First-principles data

- NaGeI$_{3}$ (space group R3c): r2SCAN+rVV10 heat of formation -0.73 eV atom⁻¹
- Ca2AgPI2 (space group P63/mmc): r2SCAN+rVV10 net spin moment 0.00 Bohr magnetons per atom
- SrCaRh$_{4}$ (space group F$\bar{4}$3m): r2SCAN mass density 8.16 g/cc, energy above the convex hull of competing phases 18 meV/atom, cohesive energy of the solid 4.62 eV atom⁻¹, total DOS at the Fermi energy 1.21 per eV per atom
- CaTc2Si2 (space group I4/mmm): r2SCAN largest atom-resolved magnetic moment 0.74 μB, J$_{s}$ 0.00 T, absolute spin polarisation at the Fermi level 0.0 %, min(E$_{non}$-FM) − E$_{FM}$ -6.8 meV per magnetic atom